- gaseous C2N2, name: cyanogen: PBE0-D3(BJ)//ωB97X-D3(BJ) (remark: this method's mean absolute error is over its lab check's limit) adiabatic electron affinity 0.59 eV
- initially bare α-quartz SiO2(0001), closed by siloxane bridges, after adsorbing 4.9 HCl per nm², 1.44 nm² cell: r2SCAN+rVV10 (remark: a rebuilt layer, which a real surface needn't reach; from a provisional projection) mean H-O ICOHP (added H bonded to 1 O) -9.11 eV, mean H-O bond order ICOBI (added H bonded to 1 O) 0.75
- single Cu atom on suspended graphene with a one-ring pore (six C atoms removed) and O substituted at its 6 rim sites: rev-vdW-DF2 on r2SCAN+rVV10 geometries (remark: the same calculation in r2SCAN+rVV10 missed its lab check) binding energy (at its deepest site, against the free atom, positive if bound) 0.43 eV, energy relative to the free atom (at the transition state for passing through) -0.07 eV, energy relative to an adatom on the pristine sheet (at its deepest site) -0.04 eV, energy relative to an adatom on the pristine sheet (at the transition state for passing through) 0.31 eV
- single gas-phase pair of neutral B and Kr atoms, lowest-energy state found, with respect to the isolated atoms: scalar-relativistic r2SCAN (remark: not checked against measurements) interaction energy (2.6 Å apart) 0.100 eV, interaction energy (2.8 Å apart) 0.029 eV, interaction energy (3 Å apart) -0.003 eV
- nitrogen incorporated in place of oxygen in a low-density amorphous InGaZnO4 network (mass density 5.53 g/cm³), on a host O site, original nearest neighbours Ga (1.81 Å), Ga (1.90 Å) and In (2.14 Å): HSE06 (relaxed in HSE06) (remark: a learned potential made the glass; not checked against measurements, and a related check on crystals missed; the RPA puts such levels lower in energy; one site in one model) transition level below conduction band (+1/-1) 0.98 eV
- gaseous InH2(OH): PBE0-D3(BJ) In-H distance (centre to ligand) 1.706 Å, In-O distance (centre to ligand) 1.994 Å, intrinsic atomic orbital charge on the central In 0.86 e, Bader charge on the central In 1.32 e
- a single Cl adatom on W(110): r2SCAN+rVV10 distance to the nearest W atom (at its lowest site) 2.48 Å, height above the clean surface's outermost atom (at its lowest site) 1.92 Å, Bader charge (at its lowest site) -0.63 e, magnitude of its Hirshfeld spin moment (at its lowest site) 0.00 μB
- uncovered (111) face of iridium, C atom (bonded to O and 2 C, and to Ir of the surface; C-O 1.41 Å, C-C 1.44 to 1.50 Å, C-surface Ir 2.17 Å) of intact adsorbed acetylacetone (enol), adsorbed at an areal density of 0.98/nm²: PBEsol ΔSCF on r2SCAN+rVV10 geometries (remark: not checked against measurements) core-level C 1s binding-energy shift (relative to C bonded to O and 2 C in gaseous Hacac, 1.31, 1.38 and 1.49 Å from its heavy neighbours, after adding the adsorbate-free surface's work function) -1.33 eV
- wurtzite AlN with Mg on 16.7% of the cation sites and Zr on 16.7% of the cation sites, (0001) film at 0% biaxial strain, one quasi-random Al32Mg8Zr8N48 cell, single domain: DFT (LDA) (remark: the same calculation in r2SCAN+rVV10 missed its lab check) piezoelectric constant d33,f of a clamped film (along its normal) 12.12 pm/V
- BuSH adsorbed on amorphous Si3N4 with 4.3 NH2 and 4.3 NH per nm², coverage 0.86 per nm², intact: RPBE-D3//r2SCAN+rVV10 (remark: not checked against measurements; one small patch, and a learned potential made the glass; the surface is metastable, as it has a lower form) adsorption energy (negative if bound) -0.79 eV
- otherwise H-covered Si(001)-2×1 with rebonded SB steps, reaction Si2H5* + H* → SiH2* + SiH4(g) (elimination from an adsorbed fragment; the group's SiH3 leaves with the other site's H) at two neighbouring rebonded atoms at a step's foot (Si-Si2H5 and Si-H), 4.73 nm² cell: r2SCAN+rVV10 (remark: not checked against measurements) activation barrier 2.60 eV, reverse barrier (from the adsorbed products) 1.54 eV
- substitutional vanadium at the W site with an adjacent H adatom in free-standing monolayer 2H-WSe2: rev-vdW-DF2 (remark: the same atoms are lower as another defect; a lower bound, as the guest's own compounds aren't counted; not checked against measurements) formation energy when neutral (W-rich, with V from bcc V and H from H2 gas) 0.39 eV, formation energy when neutral (Se-rich, with V from bcc V and H from H2 gas) -1.09 eV
- reaction Ti(CH3CH(CH2)CH3)CpCl2* → TiCpCl2* + CH3CH(CH2)CH3* on Al-terminated Al3Ti(110): rev-vdW-DF2 (remark: this method missed its lab check; the saddle is mainly another motion than the bond's breaking) activation barrier from the adsorbed reactant 0.73 eV
- 4H-SiC (P63mc), Ti on C's site, on the 2b site with 4 Si neighbours at a mean 1.88 Å: DD-RSH-CAM distance from the Ti atom to its nearest neighbour, C (charge +3) 2.11 Å, displacement of the Ti atom from the lattice site (charge +3) 1.64 Å, distance from the Ti atom to its nearest neighbour, C (charge +2) 2.12 Å, displacement of the Ti atom from the lattice site (charge +2) 1.54 Å, distance from the Ti atom to its nearest neighbour, C (charge +1) 2.18 Å, displacement of the Ti atom from the lattice site (charge +1) 1.48 Å
- gas-phase reaction Al(OiPr)3 + H2O → Al(OH)(OiPr)2 + iPrOH: transition-state theory on ωB97M(2)//PBE0-D3(BJ) (remark: not checked against measurements; the saddle lies below the separated products; the reactants first form a complex; the barrier from the reactants' complex may be much higher) log10 of the rate per molecule in s⁻¹ under 100 Pa of the co-reactant (400 °C) 6.6
- cubic indium(III) arsenide (F-43m), Ni_In center, each chemical potential set to the energy per atom of the pure element: r2SCAN+rVV10 with HSE06 band edges (remark: not checked against measurements) formation energy with Fermi level in mid gap 1.85 eV, most stable charge with Fermi level in mid gap 0.00 e
- m-HfO2 (P21/c), εxx = εyy = -2% referred to the polar phase's (101) plane, this phase's own lowest-energy orientation: DFT (LDA) (remark: not checked against measurements; the monoclinic phase is strongly distorted) mean static permittivity (at fixed strain) 24.7, static permittivity normal to the film (at fixed strain, with its long axis at about 45° to the film's normal, its twofold axis in the film's plane and the normal within its acute angle) 20.4, mean optical permittivity 4.97, lowest principal static permittivity (at fixed strain) 15.7, middle principal static permittivity (at fixed strain) 21.4, highest principal static permittivity (at fixed strain) 37.0
- gas-phase EI fragmentation pathway Mo(CO)3(PH3) + e⁻ → [Mo(CO)2(PH3)]⁺ + CO + 2e⁻: B2GP-PLYP-D3(BJ)//ωB97X-D3(BJ) (remark: not checked against measurements; a ground state's spin is unsure) thermochemical threshold energy at 0 K 9.32 eV
- polar orthorhombic (Pca21) ZrO2 with B on 12.5% of the cation sites and compensating vacancies on 3.12% of the O sites, stress-free, one quasi-random Zr28B4O62 cell, single domain, axis 1 the long one and 3 along the polarization as counted from fluorite: DFT-PBEsol (remark: not checked against measurements; the polar phase is strongly distorted) elastic constant C11 284 GPa, elastic constant C22 283 GPa, elastic constant C33 328 GPa, elastic constant C23 96 GPa, elastic constant C13 96 GPa, elastic constant C12 95 GPa
- gas-phase reaction GaHCl2 → GaCl2 + H: ωB97M-V//PBE0-D3(BJ) (remark: not checked against measurements) bond dissociation enthalpy at 298 K 324.3 kJ/mol, Gibbs energy of reaction at 298 K and 1 bar 289 kJ/mol, Gibbs energy of reaction at 500 K and 1 bar 265 kJ/mol, Gibbs energy of reaction at 700 K and 1 bar 241 kJ/mol
- the gas-phase ion-pair formation e⁻ + ReO(NMe2) → ReO⁻ + NMe2⁺ + e⁻: ωB97M-V//ωB97X-D3(BJ) (remark: not checked against measurements; a ground state's spin is unsure; the ion is taken intact, though it has a lower isomer) thermochemical threshold energy at 0 K 11.09 eV
- gas-phase reaction Co(EtCp)2 → Co(EtCp)(CH3) + cyclo[C(CH2)CHCHCHCH]: rev-vdW-DF2//PBE0-D3(BJ) (remark: not checked against measurements; a ground state's spin is unsure) reaction enthalpy at 298 K 339.9 kJ/mol
- interstitial F segregated to the RuAl(110)/WC-structured TaN(0001) interface with Ta termination of the TaN, areal solute density 1/1.51 nm⁻², commensurate 6:10 surface cells, θ = 24.7°, ε(TaN) = 1.6%, -0.5%: RPBE (remark: the same calculation in r2SCAN missed its lab check; an idealized interface, with no sites tried inside the TaN; the conductor would break within itself first) Rice-Wang change in the work of separation per solute atom (negative if embrittling) (solute on the RuAl fracture surface) -2.52 eV
- m-zirconium oxide, Fe_Zr center, charge 0, spin 2, about C1 symmetry, nucleus: Zr with 7 O at 2.04 to 2.27 Å, 3.15 Å from the atom with the most spin: DD-PBE0 on HSE06 geometries (remark: hardly checked against measurements for such a metal; the ground state is unsure; the isotropic part is numerically unsure by about 3 MHz; the isotropic part lacks core polarization) isotropic ⁹¹Zr hyperfine coupling a -3.81 MHz
- gaseous CH2C(O)OH: ωB97M-V//ωB97X-D3(BJ) (remark: not checked against measurements) adiabatic electron affinity 1.75 eV
- [Ga(C4H5NO4)(H2O)3]⁺(aq), octahedral, singlet, ligand bound by 1 amine N and 2 carboxyl O; ligand, in any protonation state: iminodiacetate: ωB97M-V/SMD//B3LYP-D4 with no outer waters HOMO energy -10.355 eV, LUMO energy (may be a diffuse state) 0.359 eV, continuum solvation energy -541.3 kJ/mol, dipole moment (about the center of mass) 25.24 D
- an isolated pair of neutral La and Lu atoms, lowest electronic state found, head-on collision, by centre-of-mass energy: scalar-relativistic MP2 (remark: not checked against measurements) distance of closest approach (at 1 eV) 2.093 Å, distance of closest approach (at 100 eV) 1.246 Å, distance of closest approach (at 300 eV) 0.994 Å, distance of closest approach (at 1000 eV) 0.745 Å
- single gas-phase pair of neutral Ne and Hf atoms, lowest state found, impact parameter b = 0, vs. Ecm: scalar-relativistic LDA (remark: not checked against measurements) distance of closest approach (at 1000 eV) 0.506 Å, distance of closest approach (at 3000 eV) 0.3472 Å
- amorphous-phase HfOF2, reaction Hf(CH3)2* + F* + Al(CH3)3(g) → Hf(CH3)3* + AlF(CH3)2(g) at a top Hf atom (originally bonded to 6 F), lateral cell area of 1.39 nm²: RPBE//r2SCAN+rVV10 (remark: not checked against measurements; one site of one small amorphous model) reaction energy of the ligand's uptake 0.10 eV
- (111) surface of L1_2 Al3Lu with one F adatom per cell, 120 Å² surface supercell: PBEsol + Boltzmann transport (remark: the same calculation in r2SCAN missed its lab check on pure metals) diffuseness 1 - p of electron scattering (share of drift momentum lost, 0 if specular) 0.654, added resistivity times thickness per surface of a thick film 13.86 μΩ cm nm, diffuse-scattering cross-section per defect 3.8 Å², rise in resistivity times thickness over the clean surface's, scaled to one defect per nm² 0.80 μΩ cm nm
- CHC/Mo(110), simulation cell of 1.12 nm² in the surface plane: r2SCAN+rVV10//rev-vdW-DF2 mean formation energy per adsorbate (6.2 per nm², against CH4(g) and H2(g)) 1.52 eV, mean formation energy per adsorbate (7.1 per nm², against CH4(g) and H2(g)) 1.63 eV
- gaseous Co(SiH3)(CO)4, name: tetracarbonyl(silyl)cobalt: r2SCAN-D4//ωB97X-D3(BJ) (remark: not checked against measurements; the double hybrid and the other functionals disagree) vertical ionization energy 9.02 eV, adiabatic ionization energy 8.41 eV, vertical electron affinity 0.30 eV, adiabatic electron affinity 1.15 eV, anion vertical detachment energy 2.11 eV